Simulation summary

Q: What does ωB97M-V/SMD//B3LYP-D4 give for the aqueous cleavage of the Si-Si bond of SiH(OSiH3)(SiH3)-SiH3 (a cluster model of silicon's native oxide) by OH⁻ with N(CH3)4⁺ (3 extra explicit H2O, [preassociated etchant] = 1 M, associative mechanism) (remark: this method missed its lab check)?
A: The ΔE_elec of the product complex vs. separated reactants is -174.9 kJ/mol.

Task: estimate the ωB97M-V/SMD//B3LYP-D4 result for Si-O bond breaking by aqueous H3PO4 etchant in a SiF3-OB(OH)2 cluster model of BSG (borosilicate glass) (3 extra explicit H2O, [etchant] = 1 M, associative pathway) (remark: this method missed its lab check).
Answer: ΔE_elec of the product complex vs. separated reactants -60.1 kJ/mol

Q: What does ωB97M-V/SMD//B3LYP-D4 give for NH2O⁻-induced Si–Si cleavage of Si(SiH3)2F-SiH3 in water (cluster model for Si) (3 extra explicit H2O, [etchant] = 1 M, associative pathway) (remark: this method missed its lab check)?
A: The ΔE_elec of the product complex vs. separated reactants is -193.4 kJ/mol.

Q: What does ωB97M-V/SMD//B3LYP-D4 give for Ga–As bond cleavage in Ga(OH)2(H2O)-AsH2 (a cluster model of GaAs) by HF in aqueous solution (4 added explicit waters, c(etchant) = 1 mol/L, via initial addition of the new group to the metal) (remark: this method missed its lab check; includes the metal's uptake of water; the metal may hold too few waters)?
A: The ΔE_elec of the product complex vs. separated reactants is -73.6 kJ/mol.

Q: What does ωB97M-V/SMD//B3LYP-D4 give for cleavage of the SiHF-Si back bond (the Si-Si bond) by aqueous F⁻ and NH4⁺ on an edge of a ten-atom Si cluster capped with H, representing a Si(100) face (3 extra explicit H2O, [preassociated etchant] = 1 M, associative mechanism) (remark: this method missed its lab check)?
A: The ΔE_elec of the product complex vs. separated reactants is -144.4 kJ/mol.

Q: What does ωB97M-V/SMD//B3LYP-D4 give for Si–Ge bond cleavage in SiH2(GeH3)-GeH3 (a cluster model of SiGe) by HF2⁻ in aqueous solution (no further explicit waters, etchant at 1 mol/L, associative path) (remark: this method missed its lab check; with so few waters the separated reactants lie too high, so the etchant seems too reactive)?
A: The ΔE_elec of the product complex vs. separated reactants is -105.6 kJ/mol.

Q: What does ωB97M-V/SMD//B3LYP-D4 give for B-O bond breaking by aqueous HCl etchant in a B(OH)2-OSi(OH)3 cluster model of BSG (borosilicate glass) (3 extra explicit H2O, [preassociated etchant] = 1 M, associative mechanism) (remark: this method missed its lab check)?
A: The ΔE_elec of the product complex vs. separated reactants is 2.1 kJ/mol.

Q: What does ωB97M-V/SMD//B3LYP-D4 give for the aqueous cleavage of the Si-Si bond of Si(SiH3)2F-SiH3 (a cluster model of silicon) by water (helped by NH3) (3 further explicit waters, etchant at 1 mol/L, associative path) (remark: this method missed its lab check)?
A: The ΔE_elec of the product complex vs. separated reactants is -131.6 kJ/mol.

Q: What does ωB97M-V/SMD//B3LYP-D4 give for the H2SO4-promoted aqueous-phase hydrolysis of the Si-O linkage in the SiF3-OSiH3 cluster representing SiO2 (3 extra explicit H2O, [preassociated etchant] = 1 M, associative mechanism) (remark: this method missed its lab check)?
A: The ΔE_elec of the product complex vs. separated reactants is -20.5 kJ/mol.

Task: estimate the ωB97M-V/SMD//B3LYP-D4 result for OH⁻-mediated Si–Si scission of SiH3-SiH3 (a cluster representing silicon) in aqueous medium (1 extra explicit H2O, 1 M etchant, associative mechanism) (remark: this method missed its lab check; with so few waters the separated reactants lie too high, so the etchant seems too reactive).
Answer: ΔE_elec of the product complex vs. separated reactants -127.4 kJ/mol

Q: What does ωB97M-V/SMD//B3LYP-D4 give for the reaction Si(OH)3-SiH(SiH3)2 + HF (Si-Si cleavage, aqueous, Si cluster model) (3 extra explicit H2O, [etchant] = 1 M, associative pathway) (remark: this method missed its lab check)?
A: The ΔE_elec of the product complex vs. separated reactants is -157.4 kJ/mol.

Task: estimate the ωB97M-V/SMD//B3LYP-D4 result for the aqueous cleavage of the Si-O bond of Si(CH3)(OH)2-OSiH3 (a cluster model of a low-k organosilicate) by water (helped by H3PO4) (3 further explicit waters, etchant at 1 mol/L, associative path) (remark: this method missed its lab check; a structure keeps a stray imaginary mode).
Answer: ΔE_elec of the product complex vs. separated reactants -30.8 kJ/mol

Task: estimate the ωB97M-V/SMD//B3LYP-D4 result for the Si(GeH3)(SiH3)(OH)-GeH3 + CH3C(O)OOH reaction in water (Si-Ge bond oxidation, cluster model of SiGe) (3 extra explicit H2O, [etchant] = 1 M, multistep oxidation pathway) (remark: this method missed its lab check; a structure keeps a stray imaginary mode).
Answer: ΔE_elec of the product complex vs. separated reactants -494.9 kJ/mol